{"formula": "anatase TiO₂", "case": "point defect Ce_Ti", "xc": "r²SCAN", "net atomic charge of Ce from Bader analysis, defect charge state +3 [e]": 2.42, "net atomic charge of Ce from Bader analysis, defect charge state +2 [e]": 2.42, "net atomic charge of Ce from Bader analysis, defect charge state 0 [e]": 2.41}